Crystal	Symmetry	Functional	Formation energy [eV/atom]
CoNi3S4	P-43m	r2SCAN	-0.4
AgFr2Br5	I4mm	r2SCAN+rVV10	-1.1